Calculated properties

Ti3GaC [Pm-3m]
functional: r2SCAN
ΔHf: -0.7 eV per atom

FeRh4Ga3 [P4/mmm]
functional: r2SCAN
ΔHf: -0.6 eV per atom

LaBiO3 [R3c]
functional: r2SCANh
ΔHf: -2.4 eV per atom

Hf3Ga2 [P4/mbm]
functional: PBEsol
ΔHf: -0.5 eV per atom

Mn3Ga2Al2 [I4/mmm]
functional: r2SCAN
ΔHf: -0.2 eV per atom

AgCd2InSe4 [I-42m]
functional: r2SCAN
ΔHf: -0.6 eV per atom

sodium metabismuthate (NaBiO3) [Pnma]
functional: r2SCAN
ΔHf: -1.2 eV per atom

GeMoO4 [C2/m]
functional: HSE06
ΔHf: -1.8 eV per atom